DFT (PBEsol) gives orthorhombic Al<sub>5</sub>P<sub>2</sub>Sb<sub>3</sub> [#44] an electron band mass of 0.36 m₀.
DFT (r2SCAN) predicts that orthorhombic In<sub>3</sub>P<sub>2</sub>Sb [#44] has an electron band mass of 0.04 m₀.
hybrid DFT (HSE06) predicts that trigonal Ba<sub>3</sub>SSe<sub>2</sub> [#164] has an electron band mass of 0.42 m₀.
HLE16 gives orthorhombic Y<sub>2</sub>Sc<sub>2</sub>AlN<sub>5</sub> [#71] (remark: doubtful) an electron band mass of 0.39 m₀.
DFT (LDA) predicts that monoclinic SrCaSc<sub>2</sub>P<sub>2</sub>O<sub>2</sub> [#6] has an electron band mass of 1.02 m₀.
DFT (PBEsol) gives monoclinic MgZn<sub>2</sub>C<sub>3</sub>N<sub>6</sub> [#12] an electron band mass of 0.78 m₀.
DFT (PBEsol) gives K4HgSb2 [R-3m] an electron band mass of 0.24 m₀.
DFT (PBEsol) predicts that MgBeZn4S6 [P3m1] has an electron band mass of 0.20 m₀.
DFT (PBEsol) predicts that orthorhombic ordered In0.2Ga0.2Al0.6As [Imm2] has an electron band mass of 0.07 m₀.
DFT (PBEsol) gives monoclinic PbB<sub>2</sub>Se<sub>2</sub>S<sub>2</sub> [#5] (remark: doubtful) an electron band mass of 0.37 m₀.
DFT (r2SCAN) predicts that Rb2CaThO4 [P2/m] has an electron band mass of 0.67 m₀.
DFT (r2SCAN) predicts that ScTiNO2 [I212121] has an electron band mass of 0.73 m₀.
hybrid DFT (HSE06) gives tetragonal Li<sub>2</sub>InGaS<sub>4</sub> [#82] an electron band mass of 0.33 m₀.
hybrid DFT (HSE06) gives monoclinic Sr<sub>2</sub>LaSbO<sub>6</sub> [#12] (remark: doubtful) an electron band mass of 0.55 m₀.
HISS gives SnGe2SiSe8 [P-4] an electron band mass of 1.44 m₀.
v2-sregTM gives monoclinic Ca<sub>4</sub>CdCuO<sub>6</sub> [#12] an electron band mass of 2.00 m₀.